{"compound": "AlIn2BSb4", "space_group": "Amm2, orthorhombic", "method": "r²SCAN", "mean density of states in a window of roughly ±0.4 eV centred on E_F [states/eV per atom]": 0.075}
{"compound": "Fe2Cu4Al5In3", "space_group": "C2", "method": "PET-OMat-S (machine-learned potential)", "bulk modulus K [GPa]": 96}
{"compound": "nickel aluminate", "space_group": "I41/amd, tetragonal", "system": "O-site H (H_O), 1 in 16", "method": "HSE", "mean density of states in a window of roughly ±0.4 eV centred on E_F [states/eV per atom]": 0.000, "cell spin magnetic moment [μB]": 7, "highest spin magnetic moment among all atomic sites [μB]": 1.731}
{"compound": "CaAu2Al", "space_group": "R-3m", "method": "GGA-PBEsol", "wavenumber of the lowest-lying optical phonon at the Brillouin zone centre (negative if imaginary) [cm⁻¹]": 83.17}
{"compound": "SnNi5Ge", "space_group": "P4/mmm, tetragonal", "system": "Ge-site As (As_Ge), 1 in 4", "method": "r2SCAN+SOC", "remark": "doubtful: the average over energy may be far from the value at the Fermi level itself, and can even change the other way", "mean density of states in a window of roughly ±0.4 eV centred on E_F [states/eV per atom]": 0.396}
{"compound": "lanthanum scandate", "space_group": "R-3, rhombohedral", "method": "r²SCAN", "bulk modulus K [GPa]": 137}
{"compound": "PdSr2", "space_group": "I4/mcm, tetragonal", "system": "(100)-oriented surface, 3.7 Å film", "method": "SCAN+rVV10", "remark": "doubtful: it includes the strain energy of another functional's geometry", "E_surf [J/m²]": 0.7}
{"compound": "Au2SnBi", "space_group": "Pmmn", "system": "(100) surface, 8.8 Å film", "method": "HSE", "electron work function [eV]": 4.3}